DFT results

| crystal | space group | system | method | remark | surface energy [J/m²] |
|---|---|---|---|---|---|
| BaZnGe | P63/mmc | (11-20) surface, 8.8 Å film | PBEsol | - | 0.79 |
| SrAuAs | P63/mmc | (11-20) surface, 11.1 Å film | LDA | doubtful: it includes the strain energy of another functional's geometry | 1.08 |
| Pt2Cu (100) surface | Cmcm | film 5.6 angstroms in thickness | r²SCAN | - | 2.05 |
| YSc2Al | P4mm | (110) surface, 7.0 Å film | r²SCAN | - | 1.14 |